First-principles data

| formula | symmetry | system | method | remark | formation enthalpy [eV] |
|---|---|---|---|---|---|
| CdHg$_{2}$SeTe$_{2}$ | P3m1 | neutral cadmium vacancy, 24-atom host supercell, chemical potentials taken from the elemental phases | PBE | - | 2.4 |
| HfZrTiN$_{3}$ | P3m1 | neutral zirconium vacancy, 24-atom host supercell, chemical potentials taken from the elemental phases | PBEsol | - | 3.2 |
| In$_{2}$GaAlN$_{4}$ | I$\bar{4}$2m | neutral gallium vacancy, 32-atom host supercell, chemical potentials taken from the elemental phases | PBEsol | doubtful: it includes the strain energy of another functional's geometry | 6.8 |
| ZrPtSe3Te | P3m1 | neutral Se vacancy (site 2 of 3), 24-atom cell, from the pure elements | r2SCAN+D3(BJ) | - | 1.8 |
| CdZnO2 | P3m1 | neutral Zn-on-Cd antisite, 36-atom cell, from the pure elements | PBE | doubtful: it includes the strain energy of another functional's geometry | -1.3 |
| LaBiI6 | - | neutral La-on-Bi antisite in a sheet, 32-atom cell, from the pure elements | PBE | - | -4.3 |
| alpha-alumina | - | neutral oxygen vacancy, supercell of 40 atoms, under aluminum-rich conditions | r2SCAN | - | 1.9 |
| C14 ScRu$_{2}$ | - | neutral ruthenium vacancy (site 2 of 2), supercell of 36 atoms, under ruthenium-rich conditions | PBE | - | 2.5 |